CHCCHCHCHC(ads) → CCHCHCHC(ads) + CH(ads) on Ir(111) by harmonic transition-state theory on rev-vdW-DF2 (remark: this method missed its lab check on barriers) => log10 of the forward rate coefficient in s⁻¹ at 200 °C 3.9, log10 of the forward rate coefficient in s⁻¹ at 300 °C 5.7, log10 of the forward rate coefficient in s⁻¹ at 400 °C 7.0, log10 of the reverse rate constant in s⁻¹ at 300 °C, per site at unit coverages -0.4
reaction Ru(tmm)(CO)3* + O* → Ru(tmm)(CO)2* + CO2* on Ru(0001) precovered with 10.1 O per nm², 1.59 nm² cell, tmm: trimethylenemethane by harmonic transition-state theory on rev-vdW-DF2 (remark: this method missed its lab check on clean surfaces' barriers; the barrier may be far too high, as the path may not begin at the reactant's lowest pose; the barrier may be too low, as DFT didn't follow the whole path; DFT didn't follow the whole path; may be too fast, as any rise to the separated fragments isn't counted) => lg(k_f/s⁻¹) at 200 °C, site-normalised, unit coverages -5.7, lg(k_f/s⁻¹) at 300 °C, site-normalised, unit coverages -2.4, lg(k_f/s⁻¹) at 400 °C, site-normalised, unit coverages -0.1
SiF₂N(CH₃)₂* → SiFN(CH₃)₂* + F* on the Si-terminated C54-TiSi₂(111) surface by harmonic transition-state theory on r2SCAN+rVV10//rev-vdW-DF2 (remark: the same calculation in rev-vdW-DF2 missed its lab check on barriers) => log10 of the forward rate coefficient in s⁻¹ at 200 °C 3.9, log10 of the forward rate coefficient in s⁻¹ at 300 °C 5.7, log10 of the forward rate coefficient in s⁻¹ at 400 °C 6.9, log10 of the reverse rate constant in s⁻¹ at 300 °C, per site at unit coverages 13.1
reaction Mo(PhEt)* → Mo(cyclo[C(CHCH3)CHCHCHCHCH])* + H* on Mo(110), PhEt: ethylbenzene by harmonic transition-state theory on RPBE//rev-vdW-DF2 => log10 of the forward rate coefficient in s⁻¹ at 200 °C 6.2, log10 of the forward rate coefficient in s⁻¹ at 300 °C 7.3, log10 of the forward rate coefficient in s⁻¹ at 400 °C 8.1, log10 of the reverse rate constant in s⁻¹ at 300 °C, per site at unit coverages 5.8
the reaction cyclo[CCH(O)CHCHCHCH]* → cyclo[CCCH(O)CHCHCH]* + H* on Rh(211) by harmonic transition-state theory on optB88-vdW//rev-vdW-DF2 (remark: the same calculation in rev-vdW-DF2 missed its lab check on barriers) => log10 of the forward rate coefficient in s⁻¹ at 200 °C 7.0, log10 of the forward rate coefficient in s⁻¹ at 300 °C 8.1, log10 of the forward rate coefficient in s⁻¹ at 400 °C 8.9, log10 of the reverse rate constant in s⁻¹ at 300 °C, per site at unit coverages 6.4
surface reaction AlH₃Cl(ads) + TiCl₃(ads) → TiHCl₃(ads) + AlH₂Cl(ads) on Al-terminated Al₃Ti(110) by harmonic transition-state theory on RPBE//rev-vdW-DF2 (remark: the saddle is only one stage's, and another may be higher; DFT didn't follow the whole path) => lg(k_f/s⁻¹) at 200 °C, site-normalised, unit coverages 5.0, lg(k_f/s⁻¹) at 300 °C, site-normalised, unit coverages 6.3, lg(k_f/s⁻¹) at 400 °C, site-normalised, unit coverages 7.2, log10 of the reverse rate constant in s⁻¹ at 300 °C, per site at unit coverages 2.7
the reaction Al(N(CH3)2)* + H* → Al* + HN(CH3)2* on Al/Co-terminated CoAl(110) by harmonic transition-state theory on RPBE//rev-vdW-DF2 (remark: the saddle is only one stage's, and another may be higher; DFT didn't follow the whole path) => lg(k_f/s⁻¹) at 200 °C, site-normalised, unit coverages -7.6, lg(k_f/s⁻¹) at 300 °C, site-normalised, unit coverages -4.1, lg(k_f/s⁻¹) at 400 °C, site-normalised, unit coverages -1.6, log10 of the reverse rate constant in s⁻¹ at 300 °C, per site at unit coverages 10.8
*HCO → *CH + *O on NiSi₂(111) (Si-terminated) by harmonic transition-state theory on r2SCAN+rVV10//rev-vdW-DF2 (remark: the same calculation in rev-vdW-DF2 missed its lab check on barriers) => log10 of the forward rate coefficient in s⁻¹ at 200 °C -1.3, log10 of the forward rate coefficient in s⁻¹ at 300 °C 1.3, log10 of the forward rate coefficient in s⁻¹ at 400 °C 3.1, log10 of the reverse rate constant in s⁻¹ at 300 °C, per site at unit coverages 2.1
the reaction Ni(CH3CH(CH3)NC(CH2)NCH(CH3)CH3)* → Ni* + CH3CH(CH3)NC(CH2)NCH(CH3)CH3* on Ni/Si-terminated NiSi(111) by harmonic transition-state theory on r2SCAN+rVV10//rev-vdW-DF2 (remark: the same calculation in rev-vdW-DF2 missed its lab check on barriers) => log10 of the forward rate coefficient in s⁻¹ at 200 °C 4.9, log10 of the forward rate coefficient in s⁻¹ at 300 °C 6.3, log10 of the forward rate coefficient in s⁻¹ at 400 °C 7.3, log10 of the reverse rate constant in s⁻¹ at 300 °C, per site at unit coverages 5.9
Mo(NH₃)F₃* dissociation to Mo(NH₃)F₂* and F* on the Mo/N termination of β-Mo₂N(001) by harmonic transition-state theory on rev-vdW-DF2 (remark: this method missed its lab check on barriers) => log10 of the forward rate coefficient in s⁻¹ at 200 °C 9.2, log10 of the forward rate coefficient in s⁻¹ at 300 °C 9.8, log10 of the forward rate coefficient in s⁻¹ at 400 °C 10.2, log10 of the reverse rate constant in s⁻¹ at 300 °C, per site at unit coverages 9.1
*CH₃C(CH₂)N → *CH₃C(CH)N + *H on Al₃Ta(110) (Al-terminated) by harmonic transition-state theory on rev-vdW-DF2 (remark: this method missed its lab check on barriers) => log10 of the forward rate coefficient in s⁻¹ at 200 °C 0.1, log10 of the forward rate coefficient in s⁻¹ at 300 °C 2.3, log10 of the forward rate coefficient in s⁻¹ at 400 °C 3.9, log10 of the reverse rate constant in s⁻¹ at 300 °C, per site at unit coverages 4.3
CH₃OH(ads) → CH₃(ads) + OH(ads) on W(110) by harmonic transition-state theory on r2SCAN+rVV10//rev-vdW-DF2 (remark: the same calculation in rev-vdW-DF2 missed its lab check on barriers; a structure isn't fully relaxed) => log10 of the forward rate coefficient in s⁻¹ at 200 °C 4.2, log10 of the forward rate coefficient in s⁻¹ at 300 °C 5.9, log10 of the forward rate coefficient in s⁻¹ at 400 °C 7.0, log10 of the reverse rate constant in s⁻¹ at 300 °C, per site at unit coverages -12.9, log10 of the probability of reaction per surface impingement from the gas at 300 °C -1.5